DFT results

Mo (Im-3m), solute Mg on the (110) surface, unreconstructed, with the step along [1-11], on the vicinal (5 4 -1) surface with terraces 11.5 Å wide, one Mg per 8.1 Å of step, with Mg as an adatom on the terrace | GGA-PBEsol (remark: converged only to about 0.04 eV) | change in the work function from the clean surface's: -0.55 eV